DFT results

crystal, symmetry, system, functional, density of states within about 0.4 eV of the Fermi level [states/eV per atom]
intermetallic Sc3Pd2Zn7, C2/m, "substitutional Ni on the Pd site, 1 in 6", r2SCAN+rVV10, 0.696
Ti6CSb, R-3, "substitutional Sn on the Sb site, 1 in 4", HSE06, 0.420